Pd2Ni3B2 [C2/m, monoclinic] was studied in PET-OMat-S (machine-learned potential) (remark: without LO-TO splitting), where its maximum zone-center phonon frequency (no LO-TO splitting) equals 537 cm^-1. Ni5CuAl4 [P4/mmm, tetragonal] was studied in MACE-MPA-0 (machine-learned potential), where its V/N equals 11.9 Å3/atom. FePd7 [Fm-3m, cubic] was studied in GGA-PBEsol, where its DOS within ~0.2 eV of EF equals 1.328 states/eV per atom, its near-EF spin polarization equals -32.41 %, its Voigt–Reuss–Hill shear modulus equals 69.70 GPa, its Young's modulus (Voigt–Reuss–Hill average) equals 187.5 GPa, its elastic tensor component C11 equals 256.4 GPa and its elastic tensor component C12 equals 174.4 GPa. U2RuGa8 [P4/mmm] was studied in LDA (remark: not the ground state; doubtful), where its magnetization M equals 0.15 μB per atom. Within r2SCAN+rVV10+SOC, Fr3RbCu4 [Pmmm] (+0.5% biaxial strain in the (001) plane) is found to have a calculated band gap Eg of 0.00 eV. Within r²SCAN, Au3VO4 [I-42m, tetragonal] is found to have a DOS within ~0.2 eV of EF of 0.332 states/eV per atom. C16Cl8N2 [P-1, triclinic] was studied in TASK, where its electron effective mass m* equals 4.51 m₀. Within HSE06, PdPtB [P2/m, monoclinic] is found to have a V/N of 12.8 Å3/atom. C4H6O2S2 [P-1, triclinic] (at a pressure of 3 GPa) was studied in r2SCAN+rVV10, where its calculated lowest direct bandgap equals 2.665 eV. Within r²SCAN, K2NaUBr6 [Fm-3m, cubic] is found to have an electron effective mass m* of 0.42 m₀. Within CHGNet 0.3.0 (machine-learned potential), NbNi2 [P63/mmc, hexagonal] ((0001) biaxial strain, ε = -3%) is found to have a strain energy of 11.27 meV atom⁻¹ and an avg. in-plane stress (+ = tension) of -5.167 GPa. Nb2Mo2CN3 [P3m1, trigonal] (at a pressure of 6 GPa) was studied in r²SCAN, where its unit-cell edge length a equals 2.903 Å, its unit-cell parameter c equals 11.45 Å, its theoretical density equals 8.582 g/cm3, its mean distance to the closest neighbouring atom equals 2.170 Å, its shortest center-to-vertex distance in the C coordination polyhedron equals 2.209 Å and its maximum first-shell bond length around carbon equals 2.214 Å.